## gaseous Nb(NH2)4⁻, triplet, anion of: tetraamidoniobium
ωB97X-D3(BJ) results
remark: a ground state's spin is unsure; the ion is at best metastable
Hirshfeld charge on Nb: 0.45 e
partial charge carried by each NH₂ moiety in the Hirshfeld scheme: -0.36 e
Hirshfeld spin density on Nb: 1.66
Hirshfeld spin population on each NH2 ligand: 0.09

## rutile TiO₂/HfO₂ (001) superlattice, 2 cation layers alternating with 2, unstressed I-4 phase, parent rutile axes with a ≤ b, single-domain state at 0 K, strain held fixed
DFT (PBEsol) results
remark: the same calculation in r2SCAN+rVV10 missed its lab check; functionals give different space groups; undoped rutile TiO2 comes out much too soft
isotropic average of the static dielectric tensor: 76.0
cross-plane static dielectric constant κ: 56.9
static dielectric tensor component εaa: 85.5
εb(0): 85.5
static permittivity εc: 56.9

## bare a-InGaZnO₄, C atom (bonded to H, N and 2 C; one of 2 alike) of intact adsorbed SiH3(NiPr2), at a coverage of 0.86/nm²
r2SCAN ΔSCF on r2SCAN+rVV10 geometries results
remark: not checked against measurements; one small patch, and a learned potential made the glass; partly dissociated, with a bond stretched by over 18%; at best metastable, as a reacted form is lower; a bond of the surface opens
core-level C 1s binding-energy shift (relative to C bonded to H, N and 2 C in gaseous SiH3(NiPr2)): 0.65 eV
initial-state part of the C 1s shift (relative to C bonded to H, N and 2 C in gaseous SiH3(NiPr2)): 1.67 eV
final-state (screening) part of the C 1s shift (relative to C bonded to H, N and 2 C in gaseous SiH3(NiPr2)): -1.02 eV

## oxidation by aqueous H₂O₂ of the Si–H bond in SiGeSn modeled as a Si(SiH₃)(SnH₃)(OH)–H cluster, 3 extra explicit waters, c(etchant) = 1 mol/L, oxidation in one step
ωB97M-V/C-PCM//B3LYP-D4 results
remark: this method missed its lab check
Gibbs free energy of the reactant complex relative to the separated reactants at 25 °C: 28.9 kJ mol⁻¹
G(product complex) − G(separated reactants) at 25 °C: -422.9 kJ mol⁻¹

## cluster of 2 Ru atoms on the bare TiN(100) surface, putative global minimum, unreacted with the surface
DFT (PBEsol) results
remark: the same calculation in r2SCAN+rVV10 missed its lab check
average adatom–adatom binding energy per atom of the cluster, isolated-adatom reference (positive = attractive): 0.56 eV
dissociation energy for loss of one atom as an isolated adatom: 1.13 eV
ΔE per atom relative to bulk metal: 2.65 eV
Eb/n relative to isolated gas-phase atoms (positive = bound): 5.12 eV

## acid hydrolysis of the Si–N bond in the silicon nitride cluster model Si(NH₂)₃-NH₂ by H₃O⁺ in aqueous solution, 3 additional explicit waters, etchant concentration 1 mol/L, associative mechanism, alternative to the lowest-energy path located
r2SCAN-D4/SMD//B3LYP-D4 results
remark: this method missed its lab check; ωB97M-V's Si-N barriers are far below those from measured etch rates
overall free-energy barrier ΔG‡ (25 °C, largest climb from the reactants or any earlier minimum): 41.2 kJ mol⁻¹

## O1 Zn1, Zn-site Sn, direction-averaged, defect charge +2, carrier-phonon scattering not included
HSE06 (partly with r2SCAN force constants) + T-matrix and Boltzmann transport results
remark: the same calculation in r2SCAN missed its lab check on dopants that give free carriers; the defect's scattering is probably a little low; the change in the bonds probably reaches beyond the atoms calculated
κL at 300 K with 1 × 10¹⁷ defects/cm³: 54.1 W m⁻¹ K⁻¹
lattice thermal conductivity κL (300 K, 1e18 defects/cm³): 53.8 W m⁻¹ K⁻¹
phonon thermal conductivity at 300 K and a defect density of 1 × 10¹⁹ cm⁻³: 51.1 W m⁻¹ K⁻¹
phononic thermal conductivity at 300 K with 1 × 10²⁰ defects per cubic centimeter: 37.8 W m⁻¹ K⁻¹
lattice thermal conductivity at 300 K for a defect concentration of 1 × 10²¹ cm⁻³: 16.9 W m⁻¹ K⁻¹

## MoO₂(HBr)(NH₂) on Mo/N-terminated β-Mo₂N(001)
rev-vdW-DF2 results
remark: some starts fell apart, so it may be short-lived
sum of net atomic Bader charges over the adsorbate: -1.14 e
adsorption-induced work function change at a coverage of one adsorbate per 1.08 nm²: -0.30 eV
highest harmonic vibrational frequency of the adsorbate: 3444 cm^-1

## amorphous mixed oxide of indium, gallium and zinc in the atomic proportions 1:4:1, Zn atom (neighbours O at 1.95, 1.97, 2.05 and 2.09 Å; nearest metal Ga at 3.21 Å; 3.27 Å from the defect) at an O vacancy (charge +1; the missing O was bonded to 3 Ga; nearest metals Ga at 1.8 Å, Ga at 2.4 Å, Ga at 2.8 Å, Ga at 2.9 Å and Ga at 3.1 Å)
LAK on r2SCAN geometries results
remark: a learned potential made the glass; this form is never the stable one in HSE06
spin-up minus spin-down s-electron count in the atomic PAW sphere: 0.000 electrons
p-projected spin density integrated over the atomic PAW sphere: 0.000 electrons
nd↑ − nd↓ in the atom's PAW sphere: 0.005 electrons

## subsurface interstitial N under the Ir(111) surface, the most weakly bound atom of an adsorbed layer of 5.2 N atoms/nm² (3 per cell), with the others left on the surface, most stable site up to 2.15 Å deep
r2SCAN+rVV10 on rescaled rev-vdW-DF2 geometries results
remark: the same calculation in rev-vdW-DF2 missed its lab check on pure metals; reference state: metastable, as a structure with two adatoms bonded lies lower
ΔE vs. N(ads): 1.83 eV

## Au2 Sn2 Sr1 (P4/nmm), r2SCAN-relaxed structure
HSE06 hybrid DFT results
ρλ along the a axis at constant λ: 13.8 ×10⁻¹⁶ Ω m²
ρλ along the c axis at constant λ: 22.9 ×10⁻¹⁶ Ω m²
product of bulk resistivity and electron mean free path ρ0λ (constant λ, conductivity averaged over directions): 15.9 ×10⁻¹⁶ Ω m²

## Al3 Ti1 (I4/mmm), Al-site Mn, lowest-energy inequivalent site, rich limits bounded by the elemental phases or spontaneous vacancy formation, competing compounds not considered
PBEsol on r2SCAN geometries results
remark: not checked against measurements
Mn impurity formation energy in the Ti-rich limit, referenced to bulk Mn: 0.62 eV
Mn impurity formation energy in the Al-rich limit, referenced to bulk Mn: 1.16 eV

## clean Ru(0001), reaction [C2F3O2]* + Hf(NMe2)4 → NMe2* + [C2F3O2]Hf(NMe2)3* (Hf(NMe2)4 = tetrakis(dimethylamido)hafnium) at a full inhibitor layer of CF3COOH (bound by CF3COOH → C2O2F3* + ½ H2; 6.3 per nm²), slab cell with a surface area of 1.57 nm²
rev-vdW-DF2//r2SCAN+rVV10 results
remark: not checked against measurements; from a constrained structure, not a true saddle; its electronic state is in doubt
energy of the transition state with respect to the separated reactants: 5.76 eV

## CH₃C(O)O(a) → CH₂C(O)O(a) + H(a) on the Cu(111) facet
rev-vdW-DF2 results
remark: not checked against measurements
reaction energy E_rxn, non-interacting separate adsorbates: 1.18 eV

## TaN (P-62m), Ta migration by the vacancy mechanism, self-diffusion
optB86b-vdW on r2SCAN geometries results
remark: not checked against measurements; activation energies built on it missed their lab check
activation energy for migration within the (001) plane: 3.42 eV
upper bound on the migration barrier for three-dimensional diffusion: 4.02 eV

## pristine p(2×2)-reconstructed Si(100) with buckled dimers, Cl atom (in C2H6ClSi; bonded to Si) of reacted SiMe2Cl2 (split into C2H6ClSi (on Si) and Cl (on Si)), at a coverage of 0.85/nm²
PBEsol ΔSCF on r2SCAN+rVV10 geometries results
remark: not checked against measurements; other products may be lower
core-level Cl 2p3/2 binding-energy shift (relative to Cl bonded to Si in gaseous SiMe2Cl2): -1.48 eV